First-principles data

Crystal	Space group	System	Functional	Remark	Result
α-cristobalite SiO2(101) with 4.9 single silanols per nm²	-	band of the O-H stretch of weakly hydrogen-bonded OH bonded to Si (one mode per cell) at the reacting site before the step O-H* + Si(nPr)Cl3 → O-SiCl3* + C3H8, 1.6 nm² cell	rev-vdW-DF2	such values missed their lab check in r2SCAN+rVV10	harmonic frequency 3540 cm⁻¹
hydrogen-terminated silicon (100)-(2×1) with one hydrogen atom at each end of every dimer	-	band of the antisymmetric C-H stretch of CH3 bonded to N (the higher in wavenumber of 2 such; 3 modes per cell) at the reacting site after the step Si-H* + HfCp(NMe2)3 → Si-Hf(C5H5)(NMe2)2* + HNMe2, 1.2 nm² cell	DFT (PBEsol)	the product may have lower forms	harmonic freq. (intensity-weighted avg.) 3000 cm⁻¹
HfO2	Pca21	N on O's site next to interstitial H, charge -2, at a 4-fold site of O, C1 symmetry, local vibrational mode: the highest of 3	RPBE at r²SCAN's lattice	-	harmonic vibrational frequency 1533 cm⁻¹